Computed values

r²SCAN+U predicts that BaFe(BO$_{3}$)$_{2}$ (P$\bar{1}$) has a Ba-projected mean phonon frequency of 90 cm^-1, a Fe-projected mean phonon frequency of 273 cm^-1, a B-projected mean phonon frequency of 851 cm^-1 and an O-projected mean phonon frequency of 461 cm^-1.
r²SCAN+U predicts that Y2NiRuO6 (P21/c) has an Y-projected mean phonon frequency of 177 cm^-1, a Ni-projected mean phonon frequency of 229 cm^-1, a Ru-projected mean phonon frequency of 254 cm^-1 and an O-projected mean phonon frequency of 425 cm^-1.
r²SCAN gives Aurivillius-phase Bi$_{2}$W$_{2}$O$_{9}$ (Pbcn) a Bi-projected mean phonon frequency of 102 cm^-1, a W-projected mean phonon frequency of 203 cm^-1 and an O-projected mean phonon frequency of 439 cm^-1.
r²SCAN+rVV10 predicts that Mg$_{4}$MnTe$_{4}$S (I$\bar{4}$) has a Mg-projected mean phonon frequency of 232 cm^-1, a Mn-projected mean phonon frequency of 158 cm^-1, a Te-projected mean phonon frequency of 96 cm^-1 and a S-projected mean phonon frequency of 227 cm^-1.
r²SCAN predicts that B8 AlAs has an Al-projected mean phonon frequency of 221 cm^-1 and an As-projected mean phonon frequency of 156 cm^-1.
r²SCAN predicts that BiGeSbO$_{6}$ (P$\bar{3}$1c) has a Bi-projected mean phonon frequency of 92 cm^-1, a Ge-projected mean phonon frequency of 277 cm^-1, a Sb-projected mean phonon frequency of 241 cm^-1 and an O-projected mean phonon frequency of 457 cm^-1.
r²SCAN+rVV10 gives C$_{5}$H$_{5}$BF$_{4}$KNO (Pbcm) a K-projected mean phonon frequency of 139 cm^-1, a B-projected mean phonon frequency of 876 cm^-1, a C-projected mean phonon frequency of 866 cm^-1, an O-projected mean phonon frequency of 338 cm^-1, a N-projected mean phonon frequency of 698 cm^-1 and a H-projected mean phonon frequency of 1666 cm^-1.
r²SCAN predicts that Ag$_{2}$SO$_{3}$ (P2$_{1}$/c) has an Ag-projected mean phonon frequency of 86 cm^-1, a S-projected mean phonon frequency of 516 cm^-1 and an O-projected mean phonon frequency of 439 cm^-1.
r²SCAN+rVV10 predicts that HI (C2/c) has a H-projected mean phonon frequency of 892 cm^-1 and an I-projected mean phonon frequency of 50 cm^-1.
r²SCAN+rVV10 predicts that cinnabar HgTe has a Hg-projected mean phonon frequency of 58 cm^-1 and a Te-projected mean phonon frequency of 102 cm^-1.
r²SCAN predicts that K$_{2}$Sb$_{4}$O$_{11}$ (C2/m) has a K-projected mean phonon frequency of 76 cm^-1, a Sb-projected mean phonon frequency of 240 cm^-1 and an O-projected mean phonon frequency of 464 cm^-1.
r²SCAN gives TaW$_{3}$ (Cmcm) a Ta-projected mean phonon frequency of 166 cm^-1 and a W-projected mean phonon frequency of 161 cm^-1.
r²SCAN gives CaGeO$_{3}$ wollastonite a Ca-projected mean phonon frequency of 220 cm^-1, a Ge-projected mean phonon frequency of 300 cm^-1 and an O-projected mean phonon frequency of 447 cm^-1.
r²SCAN+rVV10 gives Cu$_{2}$ZnGeTe$_{3}$S (Cm) an average phonon frequency ⟨ω⟩ of 149 cm^-1, a Debye temperature from the mean phonon frequency of 286 K, a maximum phonon gap of 56 cm^-1, a ZPE of 27.7 meV/atom and a c$_{V}$(298 K) of 0.278 J g⁻¹ K⁻¹.
r²SCAN+rVV10 gives Cs$_{2}$Ni$_{3}$S$_{4}$ (P6$_{3}$/mmc) a Cs-projected mean phonon frequency of 64 cm^-1, a Ni-projected mean phonon frequency of 209 cm^-1 and a S-projected mean phonon frequency of 267 cm^-1.
r²SCAN gives Pb$_{3}$AlF$_{9}$·H$_{2}$O (P$\bar{1}$) a Pb-projected mean phonon frequency of 75 cm^-1, an Al-projected mean phonon frequency of 451 cm^-1, an O-projected mean phonon frequency of 393 cm^-1, a H-projected mean phonon frequency of 1698 cm^-1 and a F-projected mean phonon frequency of 259 cm^-1.
r²SCAN gives Ir2S3 (R-3c) an Ir-projected mean phonon frequency of 156 cm^-1 and a S-projected mean phonon frequency of 359 cm^-1.
r²SCAN+rVV10 predicts that Ba$_{2}$CdBr$_{6}$ (P2$_{1}$/c) has a Ba-projected mean phonon frequency of 79 cm^-1, a Cd-projected mean phonon frequency of 97 cm^-1 and a Br-projected mean phonon frequency of 96 cm^-1.
r²SCAN+rVV10 gives In$_{3}$PS$_{3}$ (Pmn2$_{1}$) an In-projected mean phonon frequency of 122 cm^-1, a P-projected mean phonon frequency of 304 cm^-1 and a S-projected mean phonon frequency of 235 cm^-1.
r²SCAN gives Nb$_{2}$Co$_{7}$ (Fmmm) a Nb-projected mean phonon frequency of 150 cm^-1 and a Co-projected mean phonon frequency of 198 cm^-1.
r²SCAN+U predicts that KMnF3 (I4/mcm) has a K-projected mean phonon frequency of 114 cm^-1, a Mn-projected mean phonon frequency of 218 cm^-1 and a F-projected mean phonon frequency of 228 cm^-1.
r²SCAN gives Mn$_{3}$Pt (P$\bar{4}$m2) a Mn-projected mean phonon frequency of 185 cm^-1 and a Pt-projected mean phonon frequency of 105 cm^-1.
r²SCAN predicts that YbBi2O4Cl (P4/mmm) has an Yb-projected mean phonon frequency of 126 cm^-1, a Bi-projected mean phonon frequency of 116 cm^-1, an O-projected mean phonon frequency of 401 cm^-1 and a Cl-projected mean phonon frequency of 121 cm^-1.
r²SCAN predicts that TbCuB$_{5}$O$_{10}$ (Ibam) has a Tb-projected mean phonon frequency of 137 cm^-1, a Cu-projected mean phonon frequency of 210 cm^-1, a B-projected mean phonon frequency of 889 cm^-1 and an O-projected mean phonon frequency of 548 cm^-1.